DFT results

At the HSE06 level, Ag3GeF8 [C222] shows a max. abs. magnetic moment per Ag atom (within atomic spheres) of 0.25 μ_B and a max. abs. magnetic moment per F atom (within atomic spheres) of 0.14 μ_B.